Simulation summary

| Formula | System | Method | Total energy minus that of the run with ferromagnetic starting moments [meV per Ni atom] |
|---|---|---|---|
| nickel(II) orthosilicate spinel | spin-unpolarized | WC | 668.2 |